Task: estimate the r²SCAN result for a (103) slab of tetragonal Ti4MoIr3 in I4/mmm.
Answer: WF 3.73 eV

Q: What does r²SCAN give for the (010) surface of CeIrZn2 in Cmcm?
A: The WF is 3.00 eV.